{"compound": "Ge2N2O", "space_group": "Cmc21", "system": "In_Ge, 1 out of 16", "method": "r2SCAN meta-GGA", "cell spin magnetic moment [μ_B]": 1, "largest single-site spin moment (m_max) [μ_B]": 0.263}
{"compound": "Cu3Au-type PtNi3", "system": "Ca_Ni, 1 out of 24", "method": "DFT (PBEsol)", "remark": "doubtful", "cell spin magnetic moment [μ_B]": 17.37}
{"compound": "RbTbS2", "space_group": "R-3m", "system": "Cs_Rb, 1 out of 7", "method": "HSE06 hybrid DFT", "cell spin magnetic moment [μ_B]": 42, "largest single-site spin moment (m_max) [μ_B]": 5.899}
{"compound": "BaSi4O9", "space_group": "P-6c2", "system": "Rh_Si (4-fold site), 1 out of 8", "method": "DFT (PBEsol)", "cell spin magnetic moment [μ_B]": 1, "largest single-site spin moment (m_max) [μ_B]": 0.434}
{"compound": "MgMn2Cl6", "space_group": "C2/m", "system": "neutral Mn vacancy, 36-atom cell", "method": "r²SCAN+rVV10", "remark": "not the ground state", "cell spin magnetic moment [μ_B]": 33, "largest single-site spin moment (m_max) [μ_B]": 4.550}
{"compound": "rhombohedral perovskite LaGaO3", "system": "K_La, 1 out of 8", "method": "DFT (PBEsol)", "remark": "doubtful: the moment doesn't fit the electron count, so bands are partly filled on this k-mesh", "cell spin magnetic moment [μ_B]": 1.34, "largest single-site spin moment (m_max) [μ_B]": 0.098}
{"compound": "MgAl2O4", "space_group": "Cmcm", "system": "Na substituting for Al, 25% Na", "method": "DFT-LDA", "cell spin magnetic moment [μ_B]": 1.994, "largest single-site spin moment (m_max) [μ_B]": 0.538}
{"compound": "CsKIn2I4", "space_group": "P2/m", "system": "neutral Va_Cs, 32-site supercell", "method": "DFT (PBEsol)", "cell spin magnetic moment [μ_B]": 1, "largest single-site spin moment (m_max) [μ_B]": 0.322}
{"compound": "Sc2InN3", "space_group": "P4/mmm", "system": "neutral Va_In, 48-site supercell", "method": "DD-r²SCANH", "remark": "doubtful", "cell spin magnetic moment [μ_B]": 1}
{"compound": "CaFAt", "system": "Sb_Ca in a sheet, 1 out of 8", "method": "DFT (PBEsol)", "cell spin magnetic moment [μ_B]": 1, "largest single-site spin moment (m_max) [μ_B]": 0.522}
{"compound": "RbCuCl3", "space_group": "C2/c", "system": "neutral Cu vacancy (site 1 of 2), 40-atom cell", "method": "DFT-LDA", "remark": "doubtful: the moment doesn't fit the electron count, so bands are partly filled on this k-mesh", "cell spin magnetic moment [μ_B]": 2.899, "largest single-site spin moment (m_max) [μ_B]": 0.397}
{"compound": "Co2AgCu2", "space_group": "R-3m", "system": "Mg_Ag, 1 out of 7", "method": "r²SCAN+rVV10", "remark": "doubtful", "cell spin magnetic moment [μ_B]": 25.8}
{"compound": "In5GaP4Sb2", "space_group": "P3m1", "system": "neutral Va_In (site 3 of 5), 36-site supercell", "method": "DFT-LDA", "remark": "doubtful", "cell spin magnetic moment [μ_B]": 0.000, "largest single-site spin moment (m_max) [μ_B]": 0.000}
{"compound": "Mg2PbMnO6", "space_group": "R3", "system": "Sb_Mg (site 1 of 2), 1 out of 8", "method": "DFT (PBEsol)", "remark": "doubtful: the moment doesn't fit the electron count, so bands are partly filled on this k-mesh", "cell spin magnetic moment [μ_B]": 9.518, "largest single-site spin moment (m_max) [μ_B]": 2.312}
{"compound": "Mg3BN3", "space_group": "P4/mmm", "system": "Li_Mg (4-fold site), 1 out of 24", "method": "DFT (PBEsol)", "remark": "doubtful", "cell spin magnetic moment [μ_B]": 0.113, "largest single-site spin moment (m_max) [μ_B]": 0.015}
{"compound": "In3Ga4AsSb6", "space_group": "Cm", "system": "neutral In_Sb (site 1 of 6), 42-site supercell", "method": "SCAN+rVV10", "remark": "doubtful: the moment doesn't fit the electron count, so bands are partly filled on this k-mesh", "cell spin magnetic moment [μ_B]": 0.865, "largest single-site spin moment (m_max) [μ_B]": 0.079}